compound & system & method & remark & ¹³C isotropic hyperfine parameter a_iso [MHz] & axial component b of the carbon-13 hyperfine tensor (A∥ = a + 2b) [MHz] & ∫(ρ↑ − ρ↓) dV over the atom's Voronoi cell [electrons] \\
\hline
zinc-blende silicon carbide & hydrogen–boron complex (H_i–B_C), 3C polytype, charge +1, spin 1/2, about C2v symmetry, nucleus: C with 4 Si at 1.88 to 1.89 Å, 6.16 Å from the atom with the most spin, mean of 2 alike & DD-PBE0 on HSE06 geometries & probably depends on the cell's size & 2.20 & 2.50 & 0.022 \\